We ran DFT (LDA) on substitutional Zn on the B site in cristobalite-like BPO4 (20% Zn-doped) and found that its M_tot per cell is 1 μ_B and its max. atomic spin moment ms is 0.108 μ_B.

When a two-dimensional structure of ordered WS1.5Se0.5 (space group Cm, #8) (2-layer) is calculated with vdW-DF-cx (remark: doubtful), the E_vac − E_CBM is 4.45 eV.